compound & symmetry & case & method & remark & result & experimental value \\
\hline
Mn3Mo & Immm, orthorhombic & (001) plane strained biaxially by -2.4% & PBEsol+DMFT & - & largest persistent d-electron local moment in the paramagnet 1.399 μB; largest instantaneous d-electron local moment 2.374 μB; quasiparticle mass renormalization 2.577 & - \\
LiSrCuF6 & P312, trigonal & uniaxially strained by +2.25% along [1-100] & SevenNet-0 (machine-learned potential) & - & lowest Γ-point phonon frequency excluding acoustic modes (imaginary reported as negative) 82.24 1/cm & - \\
In2AlN3 & P3m1 & -0.5% uniaxial strain along [0001] & HSE06 hybrid DFT & - & calculated E_gap 1.4 eV & - \\
AuGaO2 & R-3m, rhombohedral & at a pressure of 15 GPa & HSE06 hybrid DFT & - & a 2.923 Å; unit cell dimension c 18.14 Å; density 11.09 g cm⁻³; ⟨d_NN⟩ 1.975 Å; minimum first-shell distance around O 1.954 Å; longest center-to-vertex distance in the O coordination polyhedron 2.038 Å & - \\
Ga2SbS4 & I4/m, tetragonal & (001) plane strained biaxially by +0.8% & HSE06 hybrid DFT & without LO-TO splitting & maximum zone-center phonon frequency (no LO-TO splitting) 395 1/cm & - \\
ZnTe (zinc telluride) & R3m, rhombohedral & - & HISS+SOC & - & calculated direct gap E_g,dir 2.319 eV & ZnTe (F-43m): band gap = 2.26 eV (298 K) \\
NiPdAgIn & Pmmm & - & DFT (PBEsol) & - & θ_D^el 318.4 K & - \\
N2SeS2O2 & C2/c & at 2 GPa & rVV10 & - & lowest Γ-point phonon frequency excluding acoustic modes (imaginary reported as negative) 48.70 1/cm & - \\
HfZrAg2 & P4mm, tetragonal & - & rev-vdW-DF2 & - & calculated E_gap 0.0 eV & - \\
Ba2SrNa & Pmmm, orthorhombic & - & DFT (PBEsol) & - & mean density of states in a window of roughly ±0.2 eV centred on E_F 1.137 states/eV per atom; mean Fermi speed 2.905 10⁵ m/s; Voigt–Reuss–Hill shear modulus 5.24 GPa; modulus of elasticity (Hill average) 13.12 GPa; intraband plasma frequency ω_p (isotropic average) 2.576 eV; direction-averaged ρλ 28.42 10⁻¹⁶ Ω m² & - \\
SrPdBr6 & R-3m, rhombohedral & - & DFT (PBEsol) & - & formation energy -1.1 eV/atom & - \\
2H-tungsten telluride & P63/mmc, hexagonal & uniaxially strained by +1.6% along [0001] & r2SCAN+rVV10 & without LO-TO splitting & maximum zone-center phonon frequency (no LO-TO splitting) 246 1/cm & - \\
TaCo3 & Pmmn, orthorhombic & - & r2SCAN meta-GGA & - & formation energy -0.1 eV/atom & - \\
Hf2Zr2Al3 & P6/mmm, hexagonal & - & DFT-LDA & - & mean density of states in a window of roughly ±0.2 eV centred on E_F 0.540 states/eV per atom & - \\
Ga3Al3P2As4 & P3m1, trigonal & - & r2SCAN meta-GGA & - & volume per atom 22 Å³/atom & - \\
Sr2Ga2Al2Te5S3 & P1 & - & DFT (PBEsol) & - & volume per atom 29 Å³/atom & - \\